Calculated properties

KCoGa6 in P4/mmm, (102) surface | r²SCAN+rVV10 | surface energy σ: 0.84 J m⁻²
(14$\bar{5}$0)-oriented intermetallic La$_{3}$Ni$_{4}$ surface in R$\bar{3}$, ISPIN = 1 | DFT-r2SCAN | surface energy σ: 0.78 J m⁻²
(10$\bar{1}$2)-oriented intermetallic Li$_{2}$Rh$_{3}$Sn surface in P$\bar{3}$m1 | r²SCAN+rVV10 | surface energy σ: 1.84 J m⁻²
CdZnS2 in R32, (10-10) surface | r²SCAN+rVV10 | surface energy σ: 0.37 J m⁻²
CsYScThTe2 in P4mm, (001) surface | DFT-r2SCAN | surface energy σ: 0.22 J m⁻²
PdS$_{2}$O$_{7}$ (palladium(II) disulfate) in Cmcm, (1 0 0) surface plane | r²SCAN+rVV10 | surface energy σ: 0.15 J m⁻²
nickel copper germanide Ni$_{2}$CuGe$_{3}$ in P6$_{3}$/mcm, (21$\bar{3}$2) surface plane | DFT-r2SCAN (remark: perhaps lowered by a distortion) | surface energy σ: 1.16 J m⁻²
indium aluminum sulfide In$_{7}$AlS$_{8}$ in Pm, (1 0 0) surface plane | r²SCAN+rVV10 (remark: perhaps lowered by a distortion) | surface energy σ: 0.59 J m⁻²
(C3AsN3F8)3(C3AsN3IF7) in P1, (010) surface | r²SCAN+rVV10 | surface energy σ: 0.11 J m⁻²
(11$\bar{2}$2)-oriented intermetallic Y$_{6}$Zr$_{3}$NbSn$_{6}$ surface in P312 | DFT-r2SCAN | surface energy σ: 1.31 J m⁻²
(01$\bar{1}$2)-oriented Ba$_{6}$Lu$_{2}$O$_{18}$Ta$_{3}$Tl surface in P$\bar{3}$ | DFT-r2SCAN | surface energy σ: 1.12 J m⁻²
Ca4Nb2O9 in P21/c, (100) surface | DFT-r2SCAN | surface energy σ: 1.11 J m⁻²
lithium manganese sulfide LiMnS$_{2}$ in C2/m, (1 1 0) surface plane | DFT-r2SCAN | surface energy σ: 0.32 J m⁻²
(1 0 0)-oriented AlCu$_{2}$InSSe$_{3}$ surface in P1 | DFT-r2SCAN | surface energy σ: 0.44 J m⁻²
tantalum gallium arsenide TaGaAs in I4/mmm, (0 0 1) surface plane | DFT-r2SCAN | surface energy σ: 1.28 J m⁻²
(0001)-oriented rhombohedral perovskite AlBiO$_{3}$ surface | DFT-r2SCAN | surface energy σ: 1.14 J m⁻²